Computed values

Compound; Case; Functional; Remark; Result
rearranged configuration of a-InGaZnO4 with surface OH after HCl adsorption at 3.4 molecules/nm²; cell area 1.16 nm²; r2SCAN+rVV10; "a rebuilt layer, which a real surface needn't reach; one patch of a glass that a learned potential made"; "initial mean Bader charge of surface In later bonded to 1 added Cl 1.98 e; avg. Bader partial charge, surface In carrying 1 added Cl, after modification 1.94 e; average backbond length to O before the modification for surface In bound to 1 of the added Cl (intact backbonds only) 2.182 Å; dbb(In–O), mean over intact back bonds, after modification, surface In bonded to 1 added Cl 2.215 Å"
initially bare RuAl(110), after adsorbing 8.0 O per nm²; 1.00 nm² cell; r2SCAN+rVV10; "a rebuilt layer, which a real surface needn't reach; r2SCAN+rVV10's magnetism here may be an artefact"; "initial mean Bader charge of surface Ru later bonded to 1 added O -1.83 e; avg. Bader partial charge, surface Ru carrying 1 added O, after modification -0.31 e; average backbond length to Al before the modification for surface Ru bound to 1 of the added O (intact backbonds only) 2.577 Å; dbb(Ru–Al), mean over intact back bonds, after modification, surface Ru bonded to 1 added O 2.740 Å"
Cl-adsorbed Mo(100) (θ = 7.6 Cl/nm², initially adsorbate-free surface); cell area 0.79 nm²; r2SCAN+rVV10; r2SCAN+rVV10's magnetism here may be an artefact; "initial mean Bader charge of surface Mo later bonded to 1 added Cl -0.10 e; avg. Bader partial charge, surface Mo carrying 1 added Cl, after modification 0.29 e; starting mean length of the surviving Mo–Mo back bonds at surface Mo to which 1 added Cl will be bonded 2.713 Å; avg. Mo-Mo back bond length, modified surface, intact bonds, surface Mo with 1 added Cl 2.842 Å"
initially unpassivated NiAl(110) with fluorine adsorbed to an areal density of 13.0 atoms/nm²; cell area 0.92 nm²; r2SCAN+rVV10; a rebuilt layer, which a real surface needn't reach; "mean Bader charge of lifted surface Al bonded to 2 F from the added atoms, before modification 2.00 e; average Bader charge after modification on lifted surface Al bonded to 2 added F 2.14 e; average pre-modification Al–Ni bond distance over the unbroken backbonds of lifted surface Al coordinated to 2 added F 2.381 Å; mean interatomic distance r(Al–Ni) in the modified structure for intact back bonds of outward-displaced surface Al coordinated by 2 added F 2.248 Å"